Calculated properties

Sr-Mg-Ag-Zn compound SrMg₂Ag₄Zn [R-3m]
functional: r²SCAN
permittivity at 633 nm (ε1): -15
permittivity at 633 nm (ε2): 14

Ti2RhGa [P4/mmm]
functional: r²SCAN
permittivity at 633 nm (ε1): -2.4
permittivity at 633 nm (ε2): 18

Sr-Ag-Ga-Al compound Sr₂AgGa₄Al₃ [P-4m2]
functional: r²SCAN
permittivity at 633 nm (ε1): 2.3
permittivity at 633 nm (ε2): 19

ThMgIr4 [F-43m]
functional: r²SCAN
permittivity at 633 nm (ε1): -5.2
permittivity at 633 nm (ε2): 34

Sr-La-Ir-Ga compound SrLaIr₂Ga₂ [P-3m1]
functional: r²SCAN
permittivity at 633 nm (ε1): -2.6
permittivity at 633 nm (ε2): 19

copper silicide (Cu₂Si) [I4₁/amd]
functional: r²SCAN
permittivity at 633 nm (ε1): -14
permittivity at 633 nm (ε2): 19

Ba2BiCu2S5 [C2/m]
functional: r²SCAN
permittivity at 633 nm (ε1): 6.1
permittivity at 633 nm (ε2): 0.66

Sr-Rh-Cu compound Sr₃Rh₂Cu [R-3c]
functional: r²SCAN
permittivity at 633 nm (ε1): 0.22
permittivity at 633 nm (ε2): 11

MoB [I41/amd]
functional: r²SCAN
permittivity at 633 nm (ε1): -8.5
permittivity at 633 nm (ε2): 31

ordered Sr₀.₅Ca₀.₅Mg₂Pt [Amm2]
functional: r²SCAN
permittivity at 633 nm (ε1): -9.5
permittivity at 633 nm (ε2): 10

PdBe4Al [F-43m]
functional: r²SCAN
permittivity at 633 nm (ε1): 11
permittivity at 633 nm (ε2): 9.7

copper gold germanide (Cu₂Au₂Ge) [C2/m]
functional: r²SCAN
permittivity at 633 nm (ε1): -11
permittivity at 633 nm (ε2): 18

vanadium ruthenium silicide (V₂Ru₃Si₂) [R3m]
functional: r²SCAN
permittivity at 633 nm (ε1): 28
permittivity at 633 nm (ε2): 39

Ag-Ga-Al compound Ag₈Ga₂Al [C2/m]
functional: r²SCAN
permittivity at 633 nm (ε1): -17
permittivity at 633 nm (ε2): 13

TaCoAs [P-62m]
functional: r²SCAN
permittivity at 633 nm (ε1): 6.6
permittivity at 633 nm (ε2): 21

Ta-V-Pt compound Ta₂V₃Pt [P6₃/mmc]
functional: r²SCAN
permittivity at 633 nm (ε1): 2.0
permittivity at 633 nm (ε2): 30